Simulation summary

crystal, space group, case, method, lowest zone-center optical phonon frequency (negative if imaginary) [cm⁻¹]
monoclinic SnInNi, Cm, -, PET-OMat-S (machine-learned potential), 66.39
CoRu2Si6, Immm, -, GGA-PBE, 153.9
tetragonal Cd₂Al, I4/mmm, using the AlAu₂ cell parameters, r²SCAN, 144.7
GeS (germanium(II) sulfide), -, "2D sheet, both in-plane lattice constants changed by +0.5%", CHGNet 0.3.0 (machine-learned potential), 44.54